CaB<sub>2</sub>S<sub>4</sub> in I4/m | MN15-L | calculated energy gap 3.10 eV
gahnite (zinc aluminate), -1% uniaxial strain along [110] | DD-r2SCANH | calculated energy gap 7.52 eV
L12 Pd<sub>3</sub>Fe in Pm-3m, -1.6% uniaxial strain along [110] | hybrid DFT (HSE06) | calculated energy gap 0.00 eV; vs experiment: unstrained Pd3Fe (Pm-3m): band gap 0 eV (a metal, no gap)
Zn<sub>4</sub>PbSSe<sub>4</sub> in R3m | hybrid DFT (HSE06) | calculated energy gap 0.00 eV
SnCdO<sub>2</sub> in Pmm2, at 16 GPa | SCAN+rVV10 | calculated energy gap 0.00 eV
elpasolite LaLiCs<sub>2</sub>I<sub>6</sub> | vdW-DF3-opt1 | calculated energy gap 3.11 eV
SnAg<sub>2</sub>Mg in P4/mmm | hybrid DFT (HSE06) | calculated energy gap 0.00 eV
Ca3AsClBr2 in P4/mmm | DD-r2SCANH | calculated energy gap 3.21 eV
FeGaI6 in Cm, at 2 GPa | evGW@r2SCAN | calculated energy gap 3.44 eV
thortveitite-type scandium pyrogermanate, at 9 GPa | DFT (r2SCAN) | calculated energy gap 5.33 eV
WCo3 in P4/mmm | MGGAC | calculated energy gap 0.00 eV
Al<sub>2</sub>CuAgS<sub>4</sub> in I-42m, +0.5% biaxial strain in the (001) plane | hybrid DFT (HSE06) | calculated energy gap 2.60 eV
SnNiFe<sub>2</sub> in P4/mmm, on the lattice of Ir2NiSn | LDA+SOC | calculated energy gap 0.00 eV
Pd<sub>9</sub>FeMn<sub>2</sub> in P-3m1 | HISS | calculated energy gap 0.00 eV
Al<sub>5</sub>Ti<sub>4</sub>Sc in P4/mmm, on the lattice of ScTi4In5 | DFT (r2SCAN) | calculated energy gap 0.00 eV
NbWRuCu5 in Pmm2, #25 | DFT (r2SCAN) | calculated energy gap 0.00 eV